Computed values

Within r2SCAN, Cu substituting for Ga (9-fold site) in Sr2Ga2Al (C2/m) (1 in 12) is found to have a density of states N(E) averaged over approximately E_F ± 0.4 eV of 0.466 states/eV per atom. ordered SrTe₁.₅Se₁.₅ (Cm, #8) was studied in HSE06, where its mean Te NN distance equals 2.652 Å and its mean Se NN distance equals 2.583 Å.